Computed values

| Crystal | Case | Theory | Remark | Result |
|---|---|---|---|---|
| alpha-germanium | substitutional Co dopant, charge state q = 0, spin S = 1/2 | PBEsol (partly with r2SCAN force constants) + T-matrix and Boltzmann transport | the same calculation in r2SCAN missed its lab check; leaves out scattering by the defect's spin or reorientation; from a small supercell, whose images affect the defect strongly; the host's gap nearly or wholly closes in this functional; sensitive to a small gap between the defect's levels | lattice thermal conductivity at 300 K (1e17 defects/cm³) 49.8 W/(m K); lattice thermal conductivity at 300 K (1e18 defects/cm³) 49.2 W/(m K); lattice thermal conductivity at 300 K (1e19 defects/cm³) 44.6 W/(m K); lattice thermal conductivity at 300 K (1e20 defects/cm³) 29.5 W/(m K); lattice thermal conductivity at 300 K (1e21 defects/cm³) 13.1 W/(m K) |
| wurtzite zinc oxide | Sb replacing Zn, defect charge +2, spin moment 1 μ_B, n_def = 1×10²⁰ cm⁻³, scattering by free carriers excluded, direction-averaged | r2SCAN + T-matrix and Boltzmann transport | this method missed its lab check on dopants that give free carriers; leaves out scattering by the defect's spin or reorientation | lattice thermal conductivity at 300 K (with only the defect's mass change) 39.9 W/(m K) |